formula  symmetry  theory  remark  formation energy [eV atom⁻¹]
AuIr  Pm-3m  BLYP  doubtful  0.59